Computed values

Task: estimate the transition-state theory on optB88-vdW//r2SCAN+rVV10 result for the reaction [C2H3O2]* + Hf(OiPr)4 → OiPr* + [C2H3O2]Hf(OiPr)3 (Hf(OiPr)4 = tetraisopropoxohafnium) at a full inhibitor layer of acetic acid (bound by AcOH + OH* → C2H3O2* + H2O; 3.4 per nm²) on amorphous SiO₂ film surface with an areal OH density of 4.1/nm² (1.45 nm² cell, gas at 10 Pa) (remark: not checked against measurements; an unconfirmed saddle; one patch of a glass that a learned potential made; the slab has a lower form; with estimated vibrations).
Answer: log10 of the net rate per site in s⁻¹ at 150 °C, ignoring competing reactions 2.4, log10 of the net rate per site in s⁻¹ at 250 °C, ignoring competing reactions 3.7 and log10 of the net rate per site in s⁻¹ at 350 °C, ignoring competing reactions 2.5